Simulation summary

MACE-MPA-0 (machine-learned potential) run on ScYAl₂O₆ (space group P3̄m1) finished: formation energy from the elements = -3.38 eV atom⁻¹
DFT (PBE) run on Zr₂CoAuSn₂ (space group R3m) (remark: doubtful: it includes the strain energy of another functional's geometry) finished: formation energy from the elements = -0.54 eV atom⁻¹
DFT (PBE) run on Ti₄C₃N (space group R3̄m) (remark: doubtful: it includes the strain energy of another functional's geometry) finished: formation energy from the elements = -1.12 eV atom⁻¹
PET-OMat-S (machine-learned potential) run on Pt4GeSi3 (space group Cmc21) finished: formation energy from the elements = -0.61 eV atom⁻¹